Relaxed structures from a DFT study of CH2CH2OH adsorbed on Ir(111) precovered with 7.8 CO per nm²

They can include metastable forms and reference structures, such as a clean host or a free molecule. Learned potentials proposed many of the starting structures, and made any amorphous part.

A slab (C10H5Ir96O9), relaxed in rev-vdW-DF2 with the first 64 atoms held:
120
Lattice="10.9144 0 0 -5.4572 9.4522 0 0 0 27.5" pbc="T T F"
Ir 1.364 0.788 6
Ir 4.093 0.788 6
Ir 6.822 0.788 6
Ir 9.55 0.788 6
Ir 0 3.151 6
Ir 2.729 3.151 6
Ir 5.457 3.151 6
Ir 8.186 3.151 6
Ir -1.364 5.514 6
Ir 1.364 5.514 6
Ir 4.093 5.514 6
Ir 6.822 5.514 6
Ir -2.729 7.877 6
Ir 0 7.877 6
Ir 2.729 7.877 6
Ir 5.457 7.877 6
Ir 0 0 8.228
Ir 2.729 0 8.228
Ir 5.457 0 8.228
Ir 8.186 0 8.228
Ir -1.364 2.363 8.228
Ir 1.364 2.363 8.228
Ir 4.093 2.363 8.228
Ir 6.822 2.363 8.228
Ir -2.729 4.726 8.228
Ir 0 4.726 8.228
Ir 2.729 4.726 8.228
Ir 5.457 4.726 8.228
Ir -4.093 7.089 8.228
Ir -1.364 7.089 8.228
Ir 1.364 7.089 8.228
Ir 4.093 7.089 8.228
Ir 0 1.575 10.456
Ir 2.729 1.575 10.456
Ir 5.457 1.575 10.456
Ir 8.186 1.575 10.456
Ir -1.364 3.938 10.456
Ir 1.364 3.938 10.456
Ir 4.093 3.938 10.456
Ir 6.822 3.938 10.456
Ir -2.729 6.301 10.456
Ir 0 6.301 10.456
Ir 2.729 6.301 10.456
Ir 5.457 6.301 10.456
Ir -4.093 8.665 10.456
Ir -1.364 8.665 10.456
Ir 1.364 8.665 10.456
Ir 4.093 8.665 10.456
Ir 1.364 0.788 12.684
Ir 4.093 0.788 12.684
Ir 6.822 0.788 12.684
Ir 9.55 0.788 12.684
Ir 0 3.151 12.684
Ir 2.729 3.151 12.684
Ir 5.457 3.151 12.684
Ir 8.186 3.151 12.684
Ir -1.364 5.514 12.684
Ir 1.364 5.514 12.684
Ir 4.093 5.514 12.684
Ir 6.822 5.514 12.684
Ir -2.729 7.877 12.684
Ir 0 7.877 12.684
Ir 2.729 7.877 12.684
Ir 5.457 7.877 12.684
Ir 5.439 0.001 14.9
Ir -1.352 2.36 14.876
Ir 1.383 2.354 14.878
Ir 4.1 2.35 14.947
Ir 6.813 2.36 14.875
Ir -2.714 4.728 14.896
Ir -0.013 4.73 14.923
Ir 2.74 4.723 14.911
Ir 5.46 4.724 14.888
Ir -4.077 7.099 14.902
Ir 1.35 7.078 14.904
Ir 4.099 7.101 14.917
Ir -5.446 9.443 14.889
Ir -2.715 9.445 14.947
Ir 2.724 9.441 14.875
Ir -1.374 7.077 14.959
Ir 0.005 1.577 17.019
Ir 8.197 1.575 17.014
Ir 1.373 3.926 17.038
Ir 6.841 3.923 17.022
Ir 5.462 6.3 17.032
Ir 1.373 8.653 17.026
Ir 2.741 6.312 17.099
Ir 0.05 6.261 17.183
Ir 2.706 1.606 17.274
Ir 5.532 1.572 17.286
Ir -1.344 3.877 17.268
Ir 4.13 3.971 17.283
Ir -2.74 6.252 17.28
Ir -1.327 8.64 17.258
Ir -4.12 8.658 17.26
Ir 4.06 8.688 17.263
C 5.919 1.596 19.092
C 2.508 1.831 19.098
C -1.371 3.464 19.069
C 4.357 4.173 19.084
C -3.019 5.983 19.084
C -4.265 8.629 19.099
C -1.284 8.662 19.097
C 3.802 9.02 19.063
C 0.299 6.052 19.302
O 2.68 6.531 19.352
H 0.548 5.001 19.523
H 1.271 7.977 19.675
H 3.009 5.747 19.833
H -0.651 6.261 19.807
C 1.384 6.904 19.899
O 6.181 1.619 20.221
O 2.385 2.001 20.237
O -1.377 3.179 20.192
O 4.478 4.348 20.232
O -3.196 5.792 20.214
O 3.615 9.269 20.179
O -4.357 8.614 20.252
O -1.267 8.678 20.256
H 1.448 6.79 20.996

A slab (C10H5Ir96O9), relaxed in rev-vdW-DF2 with the first 64 atoms held:
120
Lattice="10.9144 0 0 -5.4572 9.4522 0 0 0 27.5" pbc="T T F"
Ir 1.364 0.788 6
Ir 4.093 0.788 6
Ir 6.822 0.788 6
Ir 9.55 0.788 6
Ir 0 3.151 6
Ir 2.729 3.151 6
Ir 5.457 3.151 6
Ir 8.186 3.151 6
Ir -1.364 5.514 6
Ir 1.364 5.514 6
Ir 4.093 5.514 6
Ir 6.822 5.514 6
Ir -2.729 7.877 6
Ir 0 7.877 6
Ir 2.729 7.877 6
Ir 5.457 7.877 6
Ir 0 0 8.228
Ir 2.729 0 8.228
Ir 5.457 0 8.228
Ir 8.186 0 8.228
Ir -1.364 2.363 8.228
Ir 1.364 2.363 8.228
Ir 4.093 2.363 8.228
Ir 6.822 2.363 8.228
Ir -2.729 4.726 8.228
Ir 0 4.726 8.228
Ir 2.729 4.726 8.228
Ir 5.457 4.726 8.228
Ir -4.093 7.089 8.228
Ir -1.364 7.089 8.228
Ir 1.364 7.089 8.228
Ir 4.093 7.089 8.228
Ir 0 1.575 10.456
Ir 2.729 1.575 10.456
Ir 5.457 1.575 10.456
Ir 8.186 1.575 10.456
Ir -1.364 3.938 10.456
Ir 1.364 3.938 10.456
Ir 4.093 3.938 10.456
Ir 6.822 3.938 10.456
Ir -2.729 6.301 10.456
Ir 0 6.301 10.456
Ir 2.729 6.301 10.456
Ir 5.457 6.301 10.456
Ir -4.093 8.665 10.456
Ir -1.364 8.665 10.456
Ir 1.364 8.665 10.456
Ir 4.093 8.665 10.456
Ir 1.364 0.788 12.684
Ir 4.093 0.788 12.684
Ir 6.822 0.788 12.684
Ir 9.55 0.788 12.684
Ir 0 3.151 12.684
Ir 2.729 3.151 12.684
Ir 5.457 3.151 12.684
Ir 8.186 3.151 12.684
Ir -1.364 5.514 12.684
Ir 1.364 5.514 12.684
Ir 4.093 5.514 12.684
Ir 6.822 5.514 12.684
Ir -2.729 7.877 12.684
Ir 0 7.877 12.684
Ir 2.729 7.877 12.684
Ir 5.457 7.877 12.684
Ir 1.355 2.341 14.879
Ir 9.535 2.335 14.919
Ir 4.097 2.365 14.88
Ir 6.826 2.377 14.902
Ir -0.003 4.731 14.883
Ir 2.753 4.73 14.907
Ir 5.459 4.723 14.942
Ir 8.178 4.729 14.886
Ir -4.097 7.097 14.913
Ir -1.369 7.11 14.919
Ir 1.372 7.081 14.9
Ir 4.103 7.085 14.934
Ir -2.734 9.44 14.898
Ir 0.007 9.45 14.878
Ir 2.743 9.45 14.898
Ir 5.452 9.451 14.947
Ir 2.739 1.576 17.023
Ir 5.449 1.563 17.026
Ir 1.358 3.929 17.012
Ir -1.334 3.958 17.027
Ir -2.689 6.297 17.045
Ir 1.362 8.647 17.026
Ir 2.693 6.281 17.101
Ir 0.005 6.266 17.172
Ir 5.464 6.289 17.244
Ir 0.023 1.624 17.298
Ir 8.152 1.559 17.263
Ir 4.07 3.883 17.29
Ir 6.88 3.949 17.268
Ir 4.07 8.65 17.255
Ir -4.048 8.667 17.268
Ir -1.309 8.67 17.289
C 7.725 1.411 19.059
C 0.082 1.972 19.108
C 4.01 3.5 19.089
C 7.329 4.138 19.056
C 5.431 6.198 19.088
C -3.922 8.712 19.108
C 3.999 8.665 19.098
C -1.053 8.995 19.084
C 0.056 6.064 19.298
O 2.513 6.227 19.351
H 0.042 4.993 19.56
H 2.6 5.282 19.592
H -0.861 6.498 19.724
H 1.291 7.807 19.758
C 1.261 6.721 19.923
O 7.422 1.315 20.172
O 0.11 2.22 20.241
O 3.962 3.253 20.225
O 7.66 4.278 20.158
O 5.401 6.12 20.242
O -0.862 9.207 20.208
O 3.974 8.696 20.254
O -3.847 8.753 20.262
H 1.319 6.535 21.011

A slab (C10H5Ir96O9), relaxed in rev-vdW-DF2 with the first 64 atoms held:
120
Lattice="10.9144 0 0 -5.4572 9.4522 0 0 0 27.5" pbc="T T F"
Ir 1.364 0.788 6
Ir 4.093 0.788 6
Ir 6.822 0.788 6
Ir 9.55 0.788 6
Ir 0 3.151 6
Ir 2.729 3.151 6
Ir 5.457 3.151 6
Ir 8.186 3.151 6
Ir -1.364 5.514 6
Ir 1.364 5.514 6
Ir 4.093 5.514 6
Ir 6.822 5.514 6
Ir -2.729 7.877 6
Ir 0 7.877 6
Ir 2.729 7.877 6
Ir 5.457 7.877 6
Ir 0 0 8.228
Ir 2.729 0 8.228
Ir 5.457 0 8.228
Ir 8.186 0 8.228
Ir -1.364 2.363 8.228
Ir 1.364 2.363 8.228
Ir 4.093 2.363 8.228
Ir 6.822 2.363 8.228
Ir -2.729 4.726 8.228
Ir 0 4.726 8.228
Ir 2.729 4.726 8.228
Ir 5.457 4.726 8.228
Ir -4.093 7.089 8.228
Ir -1.364 7.089 8.228
Ir 1.364 7.089 8.228
Ir 4.093 7.089 8.228
Ir 0 1.575 10.456
Ir 2.729 1.575 10.456
Ir 5.457 1.575 10.456
Ir 8.186 1.575 10.456
Ir -1.364 3.938 10.456
Ir 1.364 3.938 10.456
Ir 4.093 3.938 10.456
Ir 6.822 3.938 10.456
Ir -2.729 6.301 10.456
Ir 0 6.301 10.456
Ir 2.729 6.301 10.456
Ir 5.457 6.301 10.456
Ir -4.093 8.665 10.456
Ir -1.364 8.665 10.456
Ir 1.364 8.665 10.456
Ir 4.093 8.665 10.456
Ir 1.364 0.788 12.684
Ir 4.093 0.788 12.684
Ir 6.822 0.788 12.684
Ir 9.55 0.788 12.684
Ir 0 3.151 12.684
Ir 2.729 3.151 12.684
Ir 5.457 3.151 12.684
Ir 8.186 3.151 12.684
Ir -1.364 5.514 12.684
Ir 1.364 5.514 12.684
Ir 4.093 5.514 12.684
Ir 6.822 5.514 12.684
Ir -2.729 7.877 12.684
Ir 0 7.877 12.684
Ir 2.729 7.877 12.684
Ir 5.457 7.877 12.684
Ir 1.367 2.365 14.884
Ir 4.111 2.364 14.9
Ir 6.808 2.373 14.912
Ir 9.546 2.363 14.896
Ir 0.005 4.739 14.907
Ir 2.738 4.738 14.897
Ir 8.187 4.714 14.917
Ir -1.352 7.094 14.902
Ir 1.36 7.094 14.934
Ir 4.089 7.069 14.901
Ir 6.823 7.07 14.883
Ir 0.002 9.436 14.947
Ir 2.713 9.443 14.882
Ir 5.453 9.449 14.873
Ir -2.707 9.45 14.876
Ir 5.442 4.724 14.969
Ir 2.695 1.564 17.028
Ir 8.226 1.566 17.031
Ir 1.355 3.907 17.027
Ir -2.722 6.297 17.031
Ir -4.106 8.691 17.016
Ir 4.128 8.69 17.023
Ir -1.336 3.896 17.103
Ir 0.019 1.551 17.171
Ir 5.466 1.569 17.227
Ir 2.742 6.296 17.243
Ir 4.063 3.913 17.264
Ir 6.871 3.942 17.296
Ir -0.024 6.278 17.268
Ir 5.503 6.347 17.287
Ir -1.436 8.666 17.292
Ir 1.416 8.685 17.269
C 3.616 3.631 19.039
C 5.439 1.525 19.076
C 6.927 4.048 19.134
C -0.127 6.282 19.096
C 2.807 6.272 19.089
C 5.704 6.767 19.078
C -1.871 8.68 19.089
C 1.772 8.856 19.073
C 0.001 1.506 19.3
O -1.24 3.639 19.382
H -0.062 0.461 19.643
H 8.789 1.814 19.622
H 0.96 1.911 19.665
H -0.49 4.141 19.755
C -1.157 2.273 19.884
O 3.311 3.439 20.142
O 5.427 1.49 20.232
O 2.856 6.259 20.245
O 5.842 7.05 20.193
O -2.172 8.697 20.208
O 2.036 8.989 20.194
O 6.919 4.131 20.288
O -0.191 6.261 20.258
H -1.099 2.345 20.986

A slab (C8Ir96O8), relaxed in rev-vdW-DF2 with the first 64 atoms held:
112
Lattice="10.9144 0 0 -5.4572 9.4522 0 0 0 27.5" pbc="T T F"
Ir 1.364 0.788 6
Ir 4.093 0.788 6
Ir 6.822 0.788 6
Ir 9.55 0.788 6
Ir 0 3.151 6
Ir 2.729 3.151 6
Ir 5.457 3.151 6
Ir 8.186 3.151 6
Ir -1.364 5.514 6
Ir 1.364 5.514 6
Ir 4.093 5.514 6
Ir 6.822 5.514 6
Ir -2.729 7.877 6
Ir 0 7.877 6
Ir 2.729 7.877 6
Ir 5.457 7.877 6
Ir 0 0 8.228
Ir 2.729 0 8.228
Ir 5.457 0 8.228
Ir 8.186 0 8.228
Ir -1.364 2.363 8.228
Ir 1.364 2.363 8.228
Ir 4.093 2.363 8.228
Ir 6.822 2.363 8.228
Ir -2.729 4.726 8.228
Ir 0 4.726 8.228
Ir 2.729 4.726 8.228
Ir 5.457 4.726 8.228
Ir -4.093 7.089 8.228
Ir -1.364 7.089 8.228
Ir 1.364 7.089 8.228
Ir 4.093 7.089 8.228
Ir 0 1.575 10.456
Ir 2.729 1.575 10.456
Ir 5.457 1.575 10.456
Ir 8.186 1.575 10.456
Ir -1.364 3.938 10.456
Ir 1.364 3.938 10.456
Ir 4.093 3.938 10.456
Ir 6.822 3.938 10.456
Ir -2.729 6.301 10.456
Ir 0 6.301 10.456
Ir 2.729 6.301 10.456
Ir 5.457 6.301 10.456
Ir -4.093 8.665 10.456
Ir -1.364 8.665 10.456
Ir 1.364 8.665 10.456
Ir 4.093 8.665 10.456
Ir 1.364 0.788 12.684
Ir 4.093 0.788 12.684
Ir 6.822 0.788 12.684
Ir 9.55 0.788 12.684
Ir 0 3.151 12.684
Ir 2.729 3.151 12.684
Ir 5.457 3.151 12.684
Ir 8.186 3.151 12.684
Ir -1.364 5.514 12.684
Ir 1.364 5.514 12.684
Ir 4.093 5.514 12.684
Ir 6.822 5.514 12.684
Ir -2.729 7.877 12.684
Ir 0 7.877 12.684
Ir 2.729 7.877 12.684
Ir 5.457 7.877 12.684
Ir 5.442 0.012 14.907
Ir 8.189 -0.001 14.882
Ir 1.384 2.345 14.89
Ir -1.354 2.36 14.89
Ir 6.815 2.36 14.886
Ir -2.715 4.723 14.907
Ir -0.013 4.717 14.901
Ir 2.743 4.709 14.887
Ir 5.464 4.723 14.895
Ir -4.08 7.099 14.91
Ir -1.386 7.088 14.921
Ir 1.353 7.088 14.88
Ir 4.112 7.103 14.892
Ir -5.45 9.442 14.908
Ir 4.1 2.356 14.959
Ir -2.712 9.446 14.954
Ir -0.001 1.572 17.036
Ir 8.205 1.577 17.032
Ir 6.84 3.922 17.035
Ir 1.374 3.958 17.047
Ir 2.712 6.303 17.031
Ir 5.452 6.3 17.037
Ir 1.379 8.631 17.034
Ir 0.042 6.28 17.05
Ir 2.709 1.606 17.269
Ir 5.529 1.579 17.29
Ir -1.321 3.894 17.298
Ir 4.107 3.996 17.294
Ir -2.735 6.254 17.274
Ir -1.315 8.63 17.261
Ir -4.119 8.659 17.267
Ir 4.047 8.654 17.303
C 5.855 1.657 19.109
C 2.61 1.78 19.11
C -1.133 3.628 19.118
C 4.191 4.358 19.106
C -2.919 6.01 19.098
C -1.108 8.486 19.095
C -4.246 8.647 19.11
C 3.707 8.687 19.12
O 6.07 1.728 20.243
O -0.993 3.437 20.249
O 4.258 4.599 20.235
O -3.048 5.833 20.234
O -0.982 8.389 20.24
O 3.461 8.71 20.249
O 2.564 1.899 20.258
O -4.325 8.642 20.262
